Simulation summary

CsTlGa2Cl8 [R-3] was studied in r2SCAN+rVV10, where its field gradient Vzz (Cs) equals -4.90 ×10²¹ V/m², its field gradient's asymmetry (Cs) equals 0.00, its quadrupole coupling size (Cs) equals 0.407 MHz, its highest NQR line (Cs) equals 0.087 MHz, its field gradient Vzz (Tl) equals 0.75 ×10²¹ V/m² and its field gradient's asymmetry (Tl) equals 0.00.

Within r2SCAN+rVV10, PaNI [R-3m] is found to have an electrons per atom (filled shells, I 5p) of 5.1 and a band centre from the valence band top (filled shells, I 5p) of -3.55 eV.